Calculated properties

compound; system; method; remark; result
α-cristobalite SiO2(101) with 4.9 single silanols per nm²; "reaction O-TaCl4* + Si2H6 → O-TaHCl3* + SiH2(SiH3)Cl (ligand swap with a co-reactant; following O-H* + TaCl5 → O-TaCl4* + HCl; the grafted Ta is bonded to one O and one OH of the surface), 1.63 nm² cell"; rev-vdW-DF2//r2SCAN+rVV10; not checked against measurements; "binding energy before reaction (negative if bound) -0.45 eV; reaction energy with both reactants and products at infinite separation 0.63 eV; overall reaction energy at the best site found, separated reactants to separated products 0.50 eV; reaction energy to the adsorbed product state, referenced to the separated reactants, before desorption 0.25 eV; energy of desorption of the gaseous product 0.38 eV"
Cl/Si(001)-(2×1) surface; "reaction AsH3(g) + Cl* → AsH2* + HCl(g) (exchange with a surface group; the two bonds swap partners) at a surface Si atom, slab area 2.36 nm² per cell"; HSE06-D3(BJ)//r2SCAN+rVV10 with a CCSD(T) cluster correction; not checked against measurements; "initial-state adsorption energy ΔE_ads (negative if energetically favourable) -0.17 eV; E_rxn (non-interacting reactants to non-interacting products) 0.23 eV; ΔE_rxn from separated reactants to products still adsorbed on the surface 0.43 eV"
(0001) surface of β-Si3N4 covered with NH2 (6.0 nm⁻²) and NH (6.0 nm⁻²); "reaction N-SiH2I* + NH2 → N-SiH2(NH2)* + I (ligand's substitution by a radical; following N-H* + SiH2I2 → N-SiH2I* + HI; the grafted Si is bonded to one NH of the surface), slab area 1.50 nm² per cell"; r2SCAN+rVV10; not checked against measurements; "initial-state adsorption energy ΔE_ads (negative if energetically favourable) -0.11 eV; E_rxn (non-interacting reactants to non-interacting products) -0.90 eV; ΔE_rxn from separated reactants to products still adsorbed on the surface -1.37 eV; volatile by-product desorption energy 0.47 eV"
otherwise H-covered Si(110); "reaction SiH3CH3(g) → SiH2CH3* + H* (dissociative adsorption; SiH2CH3 goes to the Ge atom and H to the Si atom) at two bonded surface atoms (bare Si and bare Ge), 1.25 nm² cell"; r2SCAN+rVV10; not checked against measurements; "binding energy before reaction (negative if bound) -0.53 eV; reaction energy from separated reactants to product -2.11 eV"
otherwise H-saturated Ge(110); reaction SiH4(g) → SiH3* + H* (dissociative adsorption) at two bonded surface atoms (bare Ge and bare Ge), periodic surface cell, 1.36 nm²; HSE06-D3(BJ)//r2SCAN+rVV10 with a CCSD(T) cluster correction; not checked against measurements; "binding energy before reaction (negative if bound) -0.33 eV; reaction energy from separated reactants to product -1.71 eV"
clean (001) facet of m-HfO2; etch step NF3(g) → F (on 2 Hf) + NF2 (on 1 Hf) (NF3 breaking its N-F bond), 1.06 nm^2 surface supercell; r2SCAN+rVV10; "not checked against measurements; the surface is metastable, as it has a lower form"; "initial-state adsorption energy E_ads (negative values indicate binding) -0.51 eV; reaction energy relative to the separated reactants -1.45 eV"
fluorinated bixbyite Y2O3(111), with 3.1 F per nm²; ligand transfer F* + Si(CH3)4 → CH3* + SiF(CH3)3, which hands CH3 to a top Y atom (originally bonded to 3 O and 3 F), 1.94 nm² cell; ωB97M-V//r2SCAN+rVV10; not checked against measurements; "initial-state adsorption energy E_ads (negative values indicate binding) -0.50 eV; energy of the separated products relative to the separated reactants 1.34 eV; reaction energy to the adsorbed products, referenced to the separated reactants, excluding desorption 0.31 eV; ΔE_des of the gaseous product 1.02 eV"
4H-SiC(11-20) with all other sites capped by H; reaction H(g) + NH2* → NH* + H2(g) (abstraction by a radical) at a surface Si atom, next to an H-covered C atom, in-plane cell area 1.07 nm²; r2SCAN+rVV10; not checked against measurements; "binding energy before reaction (negative if bound) -0.11 eV; reaction energy with both reactants and products at infinite separation 0.11 eV; reaction energy to the adsorbed product state, referenced to the separated reactants, before desorption 0.06 eV; energy of desorption of the gaseous product 0.05 eV"
a-InGaZnO4 surface, OH coverage 6.9 nm⁻²; "reaction O-Sn(iPr)(NMe2)2* + H2O → O-Sn(iPr)(NMe2)(OH)* + HNMe2 (co-reactant's ligand exchange; following O-H* + Sn(iPr)(NMe2)3 → O-Sn(iPr)(NMe2)2* + HNMe2; the grafted Sn is bonded to two O of the surface), periodic surface cell, 1.16 nm²"; r2SCAN+rVV10; "not checked against measurements; one patch of a glass that a learned potential made"; "binding energy before reaction (negative if bound) -0.87 eV; reaction energy with both reactants and products at infinite separation -0.29 eV; overall reaction energy at the best site found, separated reactants to separated products -0.48 eV; reaction energy to the adsorbed product state, referenced to the separated reactants, before desorption -0.68 eV; energy of desorption of the gaseous product 0.39 eV"
H-terminated AlN(000-1); reaction H(g) + H* → H2(g) (abstraction by a radical) at a surface N atom, fractional H surface coverage 0.75, slab supercell with 1.00 nm² surface area per side; r2SCAN+rVV10; not checked against measurements; "binding energy before reaction (negative if bound) -0.07 eV; reaction energy with both reactants and products at infinite separation 0.06 eV; reaction energy to the adsorbed product state, referenced to the separated reactants, before desorption 0.00 eV; energy of desorption of the gaseous product 0.06 eV"
bare (110) surface of rutile GeO2; "etch step *Ge + *OH + HF(g) → *Ge-F + H2O(g) (HF turning OH into H2O; once the site has reacted with 1 HF), 1.07 nm^2 surface supercell"; RPBE//r2SCAN+rVV10; "not checked against measurements; sensitive to the slab's thickness"; "initial-state adsorption energy E_ads (negative values indicate binding) -0.08 eV; energy of the separated products relative to the separated reactants 1.15 eV; lowest reaction energy found among the sites, separated reactants to separated products 0.09 eV; reaction energy to the adsorbed products, referenced to the separated reactants, excluding desorption 0.00 eV"
bare iridium (111) facet; etch step CCl4(g) → CCl (on 1 Ir) + Cl (on 1 Ir) + 2 Cl (each on 3 Ir) (CCl4 breaking its C-Cl bond), 1.02 nm^2 surface supercell; rev-vdW-DF2//r2SCAN+rVV10; not checked against measurements; "initial-state adsorption energy E_ads (negative values indicate binding) -0.55 eV; reaction energy relative to the separated reactants -3.23 eV"
H-covered GaN(0001); reaction GaH(g) + H* → GaH2* (insertion in a surface bond) at a surface Ga atom, H on three top atoms in four, 1.05 nm² cell; HSE06-D3(BJ)//r2SCAN+rVV10; not checked against measurements; "binding energy before reaction (negative if bound) -2.69 eV; reaction energy from separated reactants to product -2.50 eV"
otherwise H-terminated diamond (111) surface; "reaction C2H2(g) → C2H2* (addition to dangling bonds; one C atom bonds to the bare site) at a bare C atom, next to an H-covered C atom, in-plane cell area 0.88 nm²"; ωB97M-V//r2SCAN+rVV10 with a CCSD(T) cluster correction; not checked against measurements; "binding energy before reaction (negative if bound) -0.25 eV; reaction energy from separated reactants to product -1.00 eV"
hydroxylated α-Al2O3(0001) with 15.3 bridging OH/nm²; reaction O-H* + AlCl3 → O-AlCl2* + HCl (first ligand exchange), periodic surface cell, 1.37 nm²; RPBE//r2SCAN+rVV10; not checked against measurements; "binding energy before reaction (negative if bound) -1.38 eV; reaction energy with both reactants and products at infinite separation -0.73 eV; overall reaction energy at the best site found, separated reactants to separated products -0.88 eV; reaction energy to the adsorbed product state, referenced to the separated reactants, before desorption -0.94 eV; energy of desorption of the gaseous product 0.21 eV"
β-ZrF4(100) surface; ligand transfer F* + Sn(acac)2 → acac* + SnF(acac), which hands acac to a top Zr atom (originally bonded to 6 F), 1.54 nm^2 surface supercell; ωB97M-V//r2SCAN+rVV10; not checked against measurements; "initial-state adsorption energy E_ads (negative values indicate binding) -1.85 eV; energy of the separated products relative to the separated reactants -1.24 eV; reaction energy to the adsorbed products, referenced to the separated reactants, excluding desorption -2.95 eV; ΔE_des of the gaseous product 1.71 eV; overall reaction energy for the lowest-energy surface structure found, separated reactants to separated products -1.33 eV"